Computed values

With r2SCAN, we obtain for CsRbZnBrCl3 (Pnma) an enthalpy of formation of -1.9 eV atom⁻¹. With r2SCAN+rVV10, we obtain for rhombohedral CaGa2O7Sb2 (R32, rhombohedral) an enthalpy of formation of -2.0 eV atom⁻¹. Experimentally, ITl (Cmcm) has a formation enthalpy of -29.6 kcal/mol (single crystal, 298 K). With r2SCAN+rVV10, we obtain for tetragonal ITl (I41md, tetragonal) an enthalpy of formation of -0.7 eV atom⁻¹. With r2SCAN+rVV10, we obtain for SrHf2Se4 (Cmcm) an enthalpy of formation of -1.6 eV atom⁻¹. With r2SCAN+rVV10, we obtain for tetragonal BeCa2N4Re (I-4, tetragonal) an enthalpy of formation of -0.9 eV atom⁻¹. With r2SCAN, we obtain for tetragonal BaCu2O4Si (I4/mcm, tetragonal) an enthalpy of formation of -2.1 eV atom⁻¹. With r2SCAN+rVV10, we obtain for monoclinic FeGaS3 (Cm, monoclinic) an enthalpy of formation of -0.6 eV atom⁻¹. With rev-vdW-DF2, we obtain for monoclinic ClNO3 (Pc, monoclinic) an enthalpy of formation of -0.2 eV atom⁻¹. With r2SCAN+rVV10, we obtain for monoclinic CsPd2Sb2 (C2/m, monoclinic) an enthalpy of formation of -0.5 eV atom⁻¹. With r2SCAN, we obtain for orthorhombic CaCrP (Pnma, orthorhombic) an enthalpy of formation of -0.8 eV atom⁻¹. Calculations on orthorhombic KNO (Cmce, orthorhombic) with r2SCANh yield an enthalpy of formation of -0.8 eV atom⁻¹. With r2SCAN+rVV10, we obtain for Cs2ZnCo2Se4 (P42/nnm) an enthalpy of formation of -0.8 eV atom⁻¹. Calculations on tetragonal BeGe2N4Zn (I-42m, tetragonal) with r2SCAN yield an enthalpy of formation of -0.5 eV atom⁻¹. With r2SCAN+rVV10, we obtain for hexagonal Eu2IOs2 (P63/mmc, hexagonal) an enthalpy of formation of -0.6 eV atom⁻¹. With r2SCAN+D4, we obtain for orthorhombic BrIrSe (Pnma, orthorhombic) (NM calculation) an enthalpy of formation of -0.3 eV atom⁻¹. With r2SCAN+rVV10, we obtain for monoclinic AsTa4Te5 (C2/m, monoclinic) an enthalpy of formation of -0.4 eV atom⁻¹. Calculations on rhombohedral GeLiP (R3m, rhombohedral) with rev-vdW-DF2 yield an enthalpy of formation of -0.3 eV atom⁻¹. Calculations on tetragonal Al4EuRe2 (I4/mmm, tetragonal) with r2SCAN yield an enthalpy of formation of -0.3 eV atom⁻¹. Calculations on trigonal CCr2MnN2 (P3m1, trigonal) with PBE yield an enthalpy of formation of -0.3 eV atom⁻¹. Calculations on trigonal Ag4NaO6Pb2 (P31m, trigonal) with r2SCAN yield an enthalpy of formation of -0.7 eV atom⁻¹. Calculations on monoclinic Rb4S3Se3Si2 (Cm, monoclinic) with r2SCAN+rVV10 yield an enthalpy of formation of -1.2 eV atom⁻¹. Calculations on triclinic Al3BO6 (P-1, triclinic) with HSE06 yield an enthalpy of formation of -2.9 eV atom⁻¹. With r2SCAN, we obtain for tetragonal H6MgMnV (P4/nmm, tetragonal) (NM calculation) an enthalpy of formation of -0.1 eV atom⁻¹. Calculations on triclinic ClI7 (P1, triclinic) with r2SCAN+D4 yield an enthalpy of formation of 0.0 eV atom⁻¹.